DFT results

## Co₃RhO₈ in R-3m
rVV10 results
computed bandgap: 0.0 eV

## CO2 in R-3m, at 1.5 GPa
QSGW results
computed smallest direct gap: 13.07 eV

## TaRhZn₂ in P4mm
vdW-DF2 results
cell volume per atom: 17 Å^3/atom

## PtAu₃ in P4/mmm
optB86b-vdW+SOC results
density of states N(E) averaged over approximately EF ± 0.2 eV: 0.466 states/eV per atom